The (11-20) surface of Ni2AsBi [#187] (5.7 Å thick film) was studied in DFT-PBEsol, where its computed electronic band gap equals 0.0 eV.

A 2D form of β-zirconium diiodide (2 ML) was studied in DFT (LDA) (remark: doubtful: the result may have an error that comes from the set-up or the analysis), where its ionization potential equals 4.0 eV.

A neutral native nitrogen interstitial in delta-molybdenum mononitride [#186] (32-site supercell) was studied in DFT (LDA), where its DOS within ~0.4 eV of EF equals 0.421 states/eV per atom.

The (111) surface of vacancy-ordered double perovskite rubidium hexabromostannate [#225] (12.3 Å thick film) was studied in WC (remark: doubtful: it includes the strain energy of another functional's geometry), where its specific surface energy equals 0.1 J/m².